Computed values

At the HSE06-D3(BJ)//r2SCAN+rVV10 level, the reaction SiH2Cl2(g) → SiH2Cl* + Cl* (dissociative adsorption) at the two atoms of one dimer (bare Si and bare Si) on otherwise Cl-covered Si(001)-2×1 (2.36 nm² cell) (remark: not checked against measurements) shows an adsorption energy before reaction, E(adsorbed) − E(separated) of -0.83 eV and an energy of reaction, from isolated reactants to product of -2.45 eV.

At the HSE06-D3(BJ)//r2SCAN+rVV10 level, the etch step (*O)3SiF + NH3(g) → (*O)2SiF(NH2) + *OH (NH3 breaking the Si-O back bond) on amorphous SiO2 with 4.1 OH per nm² (at the Si that starts bonded to F at 1.58, O at 1.60, O at 1.61 and O at 1.63 Å, whose 1.61 Å bond breaks, 1.45 nm² cell) (remark: not checked against measurements; one patch of a glass that a learned potential made; one site of one small amorphous model; the reference surface relaxed to a lower form; the surface is metastable, as it has a lower form) shows an E<sub>ads</sub> = E(surface + reactant) − E(surface) − E(reactant) of -0.67 eV, a ΔE<sub>rxn</sub> from isolated reactants to product of -0.75 eV and an energy of reaction from isolated reactants to product at the most favorable site sampled of -0.81 eV.

At the rev-vdW-DF2//r2SCAN+rVV10 level, the reaction Si2H6(g) → Si2H5* + H* (dissociative adsorption; Si2H5 goes to the Ge atom and H to the Si atom) at two bonded surface atoms (bare Si and bare Ge) on otherwise H-terminated Si(110) (surface cell area 1.25 nm²) (remark: not checked against measurements) shows an adsorption energy before reaction, E(adsorbed) − E(separated) of -0.43 eV and an energy of reaction, from isolated reactants to product of -1.85 eV.

At the HSE06-D3(BJ)//r2SCAN+rVV10 level, the etch step (*Ge)2GeCl2 + HCl(g) → (*Ge)GeCl3 + *GeH (HCl breaking the Ge-Ge back bond; once the site has reacted with 1 HCl) on Ge(111), with one Cl on each top Ge atom (1.25 nm² cell) (remark: not checked against measurements; includes the strain of a crowded layer) shows an E<sub>ads</sub> of the reactant prior to reaction (more negative = stronger binding) of -0.18 eV and an energy of reaction at the most stable site found, referenced to the separated reactants of 0.44 eV.

At the HSE06-D3(BJ)//r2SCAN+rVV10 level, the etch step (*N)2Si(OH)2 + H2O(g) → (*N)Si(OH)3 + *NH (H2O breaking the Si-N back bond; once the site has reacted with 1 H2O; the site also has a dative bond to *NH2) on β-Si3N4(0001) with 6.0 NH2 and 6.0 NH per nm² (1.50 nm² cell) (remark: not checked against measurements) shows an E<sub>ads</sub> of the reactant prior to reaction (more negative = stronger binding) of -0.56 eV.

According to rev-vdW-DF2//r2SCAN+rVV10, the etch step *HfF2 + HF(g) → *HfF2-F + H (on 1 O) (HF splitting its H-F bond; once the site has reacted with 2 HF) on clean monoclinic HfO<sub>2</sub>(001) surface (surface unit cell of 1.06 nm²) (remark: not checked against measurements; the surface is metastable, as it has a lower form) has an E<sub>ads</sub> of the reactant prior to reaction (more negative = stronger binding) of -0.48 eV.

According to ωB97M-V//r2SCAN+rVV10, the reaction O-AlCl2* + H2O → O-AlCl(OH)* + HCl (co-reactant's ligand exchange; following O-H* + AlCl3 → O-AlCl2* + HCl; the grafted Al is bonded to one O and two OH of the surface) on OH-terminated α-Al<sub>2</sub>O<sub>3</sub>(0001) with a bridging-OH coverage of 15.3 per nm² (surface cell area 1.37 nm²) (remark: not checked against measurements) has an adsorption energy before reaction, E(adsorbed) − E(separated) of -0.73 eV and a reaction energy with both reactants and products at infinite separation of 0.23 eV.

At the rev-vdW-DF2//r2SCAN+rVV10 level, the reaction TiCl4 → TiCl3* + Cl* (dissociative adsorption) on clean ruthenium (0001) surface (surface cell area 1.01 nm²) (remark: not checked against measurements) shows an adsorption energy before reaction, E(adsorbed) − E(separated) of -2.96 eV.